First-principles data

Task: estimate the HISS result for B11 TiAg (P4/nmm) (+0.8% uniaxial strain along [110]) (remark: without LO-TO splitting).
Answer: top zone-centre optical mode 327 cm-1

Q: What does r2SCAN give for MgCd$_3$S$_3$Se (No. 156)?
A: The lowest optical-branch frequency at the BZ center (negative for an imaginary mode) is 32.46 cm-1, the mean high-frequency relative permittivity is 5.139 and the zero-frequency electronic refractive index (directional average) is 2.267.

Q: What does SOGGA give for Pt3Cu (P63/mmc)?
A: The formation enthalpy is -0.05 eV atom⁻¹.

Task: estimate the HSE06 result for B$_2$PSb (No. 160).
Answer: calculated energy gap 0.96 eV

Q: What does SCAN give for Rb$_2$InLaS$_4$ (No. 10) (remark: doubtful: it includes the strain energy of another functional's geometry)?
A: The formation enthalpy is -1.59 eV atom⁻¹.

Task: estimate the PBEsol result for BaSi2 (P4332) (-1% biaxial strain in the (111) plane).
Answer: energy relative to the unstrained structure 2.179 meV per atom and average in-plane stress (tensile positive) -1.399 GPa

Q: What does r2SCAN give for MgZn$_2$S$_2$Te (No. 44) (uniaxial ε_[100] = -2.4%, ε$_⊥$ = 0)?
A: The mean nearest-neighbor separation is 2.408 angstrom, the shortest S nearest-neighbour distance is 2.355 angstrom and the longest S–neighbour distance in the first coordination sphere is 2.440 angstrom.

Q: What does HSE12s give for SrAlN (No. 129) (remark: without LO-TO splitting)?
A: The top zone-centre optical mode is 841 cm-1.

Task: estimate the TM result for HfWS$_2$Se$_2$ (No. 12) (same cell size and shape as HfTiS$_2$Se$_2$).
Answer: near-Fermi-level density of states (DOS, window half-width ≈ 0.2 eV) 0.663 states/eV per atom

Q: What does LDA give for CsCl-type LiPd (+3% equibiaxial strain in (111))?
A: The lowest optical-branch frequency at the BZ center (negative for an imaginary mode) is 363.6 cm-1.

Task: estimate the r2SCAN50 result for In$_5$NP$_2$As$_2$ (No. 160) (-0.8% equibiaxial strain in (0001)).
Answer: atomic volume 23.4 Å³ per atom

Q: What does PET-OMAD-S (machine-learned potential) give for Mg$_2$YSi$_2$ (No. 123) (-1.6% equibiaxial strain in (001))?
A: The lowest optical-branch frequency at the BZ center (negative for an imaginary mode) is 137.7 cm-1.